Computed values

* CrPt2Al in P4/mmm, on the lattice of CrPt2Ga: PET-OMat-S (machine-learned potential) G_H 73.50 GPa, VRH Young's modulus 190.8 GPa, Poisson's ratio from the Hill-averaged bulk and shear moduli 0.298, longitudinal acoustic velocity (polycrystalline average) 4.434 km/s, polycrystalline shear wave velocity 2.378 km/s, θ_D from the mean sound velocity 320.7 K
* manganese hexafluorotitanate (MnTiF6) in P-1, No. 2: HSE12s (remark: doubtful) electron effective mass m* 5.32 m0
* Ni4CoPd in Pmmm, No. 47: PBEsol+SOC computed E_gap 0.00 eV
* C2H7N3O2 in P-1, No. 2: mBJ (remark: doubtful) direction-averaged hole mass m_h (harmonic mean) 5.518 m0
* BaZrAs2 in P63/mmc, +1% biaxial strain in the (10-10) plane, other dimensions held: HSE06 computed E_gap 0.00 eV
* Pt2Ni3TiAl6 in Amm2, +2.25% uniaxial strain along [100]: r2SCAN first-shell Pt bond distance (max.) 3.263 Å
* InGaAl4P2As4 in C2/m: vdW-DF-cx (remark: doubtful: it includes the strain energy of another functional's geometry) formation energy from the elements -0.22 eV atom⁻¹
* InAgAuNi in F-43m, No. 216: LAK (remark: doubtful: it includes the strain energy of another functional's geometry) formation energy from the elements 0.10 eV atom⁻¹
* SnMgLi2S4 in I-4, No. 82: LDA electron effective mass m* 0.38 m0
* Rh3Hf2Y2 in R-3m, No. 166: BEEF-vdW formation energy from the elements -0.75 eV atom⁻¹
* SnCdSeTe in P21/m: r2SCAN+rVV10 (remark: doubtful: it includes the strain energy of another functional's geometry) formation energy from the elements -0.41 eV atom⁻¹
* Bi3CuAuCo in P-3m1, No. 164, (11-20) plane strained biaxially by -0.8%: r2SCAN ε_zz (z normal to the (11-20) plane) 0.909 %
* AlGaScN3 in P3m1, No. 156, shear strain of +1.8% between the [0001] and [11-20] directions: PBEsol average nearest-neighbor distance ⟨d_NN⟩ 2.091 Å, smallest first-neighbour distance of scandium 2.170 Å, first-shell Sc bond distance (max.) 2.196 Å
* ZnRu4V2Si in P4/nmm, No. 129, (100) plane strained biaxially by +3%: PBEsol mean density of states in a window of roughly ±0.4 eV centred on E_F 0.382 states/eV per atom, strain-induced change in total energy 28.05 meV per atom, mean in-plane stress (negative in compression) 11.17 GPa
* Ir5FeV4 in P4/mmm, No. 123: TPSS magnetization M 0.27 μB per atom
* Pb3Mg2S3Se2 in Imm2, No. 44: r2SCAN electron effective mass m* 0.30 m0